formula & symmetry & case & functional & remark & result \\
\hline
BF$_3$ + clean bixbyite In$_2$O$_3$(111) system & - & coverage 0.56 per nm², intact & RPBE-D3//r²SCAN+rVV10 & not checked against measurements & adsorption energy (negative if bound) -1.37 eV \\
the reaction Rh(C2H4)2(Cp)* → Rh(cyclo[CCHCHCHCH])(C2H4)2* + H* on Rh(211) precovered with 7.3 CO per nm² & - & 1.78 nm² cell & r²SCAN+rVV10//rev-vdW-DF2 & the same calculation in rev-vdW-DF2 missed its lab check on clean surfaces' barriers; an adsorbate's ring lies on the surface, and has nearly left its metal; an adsorbed state may be short-lived; the slab's lower magnetic state isn't used & activation barrier from the adsorbed reactant 0.49 eV \\
regular Si-Si bond with added H and F near the interface of Si4O5N2 on Si(001) & - & 1.0 Å into the Si from interface 1 & HSE06 & one site in one model; not checked against measurements & binding energy (positive if bound) relative to a free H atom and a free F atom (charge +2 before and after) 8.37 eV; binding energy (positive if bound) relative to a free H atom and a free F atom (charge 0 before and after) 6.94 eV; binding energy (positive if bound) relative to a free H atom and a free F atom (Fermi level at the VBM of Si) 7.04 eV; binding energy (positive if bound) relative to a free H atom and a free F atom (Fermi level at mid-gap of Si) 6.94 eV; binding energy (positive if bound) relative to a free H atom and a free F atom (Fermi level at the CBM of Si) 6.94 eV \\
Ti$_2$CN & I4$_1$/amd & interstitial Cl, most stable site, Cl taken from Cl2 gas & r²SCAN+rVV10 on rescaled r²SCAN geometries & not checked against measurements; the lowest interstitial has a host atom off its site, which may take a high barrier to reach; in the undisturbed crystal it would dissolve less, bind to vacancies much more strongly and perhaps move faster; the small cell strains the interstitial, raising its energy & solution energy (without zero-point energy) 6.53 eV; solution energy (with zero-point energy from r2SCAN) 6.58 eV \\
single Zr adatom on bare α-quartz SiO$_2$(0001), closed by siloxane bridges & - & - & r²SCAN+rVV10 & this method missed its lab check on barriers; the search for paths was incomplete & hopping diffusion barrier in the easiest direction 0.132 eV; hopping diffusion barrier in the second easiest direction 0.155 eV \\
AlN (aluminium nitride) & - & Zn dopant on an Al site paired with a N monovacancy, charge -1, spin 1/2, about Cs symmetry, nucleus: N with 4 Al at 1.87 to 1.91 Å, 4.84 Å from the atom with the most spin, mean of 2 alike & r²SCAN on HSE06 geometries & - & quadrupole coupling eQVzz/h of ¹⁴N 0.15 MHz; net spin on the atom (in its Voronoi cell) 0.041 electrons \\
reaction Ir(hfac)(CO)2(g) + 5/2 H2(g) + 5 O2(g) → Ir(s) + 7 CO2(g) + 6 HF(g) & - & hfac: hexafluoroacetylacetonate & RPBE//rev-vdW-DF2 & this method missed its lab check, putting depositions too far uphill & electronic reaction energy -25.06 eV; reaction free energy with each gas at 1 bar (200 °C) -27.83 eV; reaction free energy with each gas at 1 bar (300 °C) -28.48 eV; reaction free energy with each gas at 1 bar (400 °C) -29.12 eV \\
hydroxylated α-Al$_2$O$_3$ substrate, (0001) face, bridging OH site density 15.3 nm⁻² & - & reaction O-H* + (O)2TiCl2* → (O)3TiCl* + HCl (later ligand exchange; following O-H* + TiCl4 → O-TiCl3* + HCl and then O-H* + O-TiCl3* → (O)2TiCl2* + HCl; the grafted Ti is bonded to two O and one OH of the surface), 1.37 nm² cell & r²SCAN+rVV10 & this method missed its lab check on barriers; a higher saddle may lie on the way; a lower path may exist; the products lie above the transition state; the saddle covers only part of the step & activation barrier 0.46 eV; overall barrier (largest rise from any state to a later one, desorption included) 1.11 eV \\
Si(110), with one H on each top Si atom & - & etch step (*Si)Si(OH)3 + H2O2(g) → *Si(OH) + Si(OH)4(g) (H2O2 breaking the last Si-Si back bond; once the site has reacted with 2 H2O), 1.25 nm² cell & rev-vdW-DF2//r²SCAN+rVV10 & r2SCAN+rVV10 missed its lab check on barriers; a lower path may exist & activation barrier (from the adsorbed state) 1.04 eV; transition-state energy (relative to the separated reactants) 0.51 eV \\
GaN (gallium(III) nitride) & - & As dopant on a N site paired with interstitial H, charge 0, spin 1/2, about Cs symmetry, nucleus: As with 4 Ga at 2.27 to 2.30 Å, part of the defect, 3.21 Å from the atom with the most spin & DD-PBE0 on HSE06 geometries & this charge is never the stable one & net spin on the atom (in its Voronoi cell) 0.007 electrons \\
bare Ta(110) & - & band of the C-H stretch of CH bonded to two C and Ta (one mode per cell) at the reacting site after the step RuCp2 → Ru(C5H5)* + C5H5*, 1.2 nm² cell & rev-vdW-DF2 & such values missed their lab check in r2SCAN+rVV10; the product may have lower forms & harmonic wavenumber 3108 cm-1 \\
Si0.5Ge0.5(100)-(2×1), with one H on each dimer atom, then modified (H replaced by F: 1.6 per nm²) & - & recoil ejection of SiF from the surface, kick along the outward normal to the group SiF as a whole, which has 1 Si-Si and 2 Si-Ge bonds to the surface and whose Si lies 1.55 Å below the highest atom, 1.22 nm² cell at 0 K & r²SCAN+rVV10 on r²SCAN geometries & not checked against measurements & frozen-atom removal energy (to take neutral SiF far away with every atom frozen) 6.22 eV \\
Ni$_3$Si (trinickel silicide) & Pm$\bar{3}$m & brittle cleavage parallel to the (111) crystallographic plane, L12 structure, cut between atomic planes 2.00 Å apart, with Ni and Si outermost on both sides & r2SCAN & r2SCAN probably overstates the clean faces' magnetism & rigid separation energy (at a rigid opening of 0.15 Å) 0.175 J/m²; rigid separation energy (at a rigid opening of 0.3 Å) 0.574 J/m²; rigid separation energy (at a rigid opening of 0.45 Å) 1.056 J/m²; rigid separation energy (at a rigid opening of 0.6 Å) 1.541 J/m²; rigid separation energy (at a rigid opening of 0.8 Å) 2.127 J/m²; rigid separation energy (at a rigid opening of 1.05 Å) 2.719 J/m² \\
zircon-type hafnium orthosilicate & - & vanadium dopant on a Hf site & DD-RSH-CAM & a charge may not be stable; the carriers may be the host's own; this method missed its lab check & lowest stable charge -3 e \\
splitting of surface-bound SiHCl$_3$ into adsorbed SiHCl$_2$ and one chlorine adatom on the silicon-terminated (111) face of NiSi$_2$ precovered with 15.6 nickel atoms per square nanometer & - & 1.15 nm² cell & r²SCAN+rVV10//rev-vdW-DF2 & the same calculation in rev-vdW-DF2 missed its lab check on clean surfaces' barriers; a reactant or product has no intact minimum & reverse activation barrier from the separately adsorbed products 0.84 eV; energy of the transition state relative to the gas-phase reactant -1.53 eV; energy of the transition state less that on the clean surface, both relative to the gas -1.76 eV \\
reaction NiCp(NO)* → Ni(cyclo[CCHCHCHCH])(NO)* + H* on Ni/Si-terminated NiSi(111) precovered with 7.8 Ni per nm² & - & 1.16 nm² cell & optB88-vdW//rev-vdW-DF2 & the same calculation in rev-vdW-DF2 missed its lab check on clean surfaces' barriers & activation barrier from the adsorbed reactant 0.84 eV; energy of the transition state relative to the gas-phase reactant -2.38 eV \\
bare NiO(100) & - & reaction NiCl2(CO)2* + 2 H* (on O) → Ni vacancy holding 2 H + NiCl2(CO)2(g) at a top Ni atom (originally bonded to 5 O), 1.38 nm² cell & HSE06-D3(BJ)//r²SCAN+rVV10 & not checked against measurements; a state may be metastable; another spin state is close in energy; electrons also move or pair & desorption energy of the etch product 1.57 eV \\
amorphous oxide with a metal composition of In:Ga:Zn = 1:1:2 & - & Ga atom (bonded to 4 O; 3.61 Å from the defect) at an O vacancy (charge 0; the missing O was bonded to 1 In and 2 Zn; nearest metals Zn at 1.9 Å, Zn at 2.0 Å, Ga at 2.7 Å, In at 2.7 Å and Zn at 3.5 Å) & LAK on r²SCAN geometries & such values missed their lab check; a learned potential made the glass & quadrupole coupling C_Q of ⁷¹Ga 9.6 MHz \\
gas-phase protolysis Ru(C2H5)Cp(CO)2 + HBr → RuCpBr(CO)2 + C2H6 & - & - & PBE0-D3(BJ)//ωB97X-D3(BJ) & the same calculation in ωB97M-V missed its lab check on activation energies & transition-state enthalpy at 298 K (relative to the separated reactants, singlet path, step 1 of 2) 55.0 kJ/mol \\
fluorosilicate glass (SiOF) with 7% F (modelled as Si36F8O68) & - & reaction Si-F + H2S → Si-SH + HF of one molecule with one Si-F bond, at one 1.58 Å bond picked as typical, with the attacked Si bonded to F at 1.58, O at 1.60, O at 1.60 and O at 1.62 Å, and the leaving F to 1 Si, with the molecule beside it, before it reacts & r²SCAN+rVV10 & the glass is a bond-switching model & Bader charge of the attacked Si 3.28 e; Bader charge of the leaving F -0.84 e; Bader charge of the molecule's S 0.06 e; Bader charge of the transferred H -0.02 e \\
amorphous oxide of In and Zn in the atomic ratio 5:1 & - & O atom (neighbours In at 2.12 Å (which has 6 O), In at 2.19 Å (5 O), In at 2.27 Å (6 O)), defect-free, quenched sample 4 & HSE06 ΔSCF on r²SCAN geometries & not checked against measurements; a learned potential made the glass & core-level O 1s binding-energy shift (relative to its element's mean in the defect-free film) -0.82 eV \\
NbN & P-6m2 & Ge on N's site, rich limits set by the pure elements or spontaneous vacancies, ignoring other compounds & optB86b-vdW on r²SCAN geometries & not checked against measurements & solution energy (Nb-rich, Ge from bulk Ge) 3.78 eV; solution energy (N-rich, Ge from bulk Ge) 6.45 eV \\
sublimation of solid Mo$_2$Cl$_{10}$ to gaseous Mo$_2$Cl$_{10}$ & - & molecular crystal, space group P21/c, 4 formula units per primitive cell & r²SCAN+rVV10//rev-vdW-DF2 & the same calculation in rev-vdW-DF2 missed its lab check on differences between like compounds; the crystal's electronic state is unsure & static sublimation energy (no vibrations) 129.8 kJ/mol; sublimation enthalpy at 298 K 125.1 kJ/mol \\
hydrogen interstitial (H_i) in amorphous Ga-Sn oxide with Ga:Sn = 1:1 & - & - & HSE06 & a learned potential made the glass; not checked against measurements & standard deviation over sites of the lowest single-hop barrier (charge +1, the proton moves to another O) 0.26 eV \\